Simulation summary

## triclinic TaMo3Se7Cl (space group P1), middle pair
r2SCAN+D3(BJ) results
minimum distance between the two chlorine atoms: 4.572 angstrom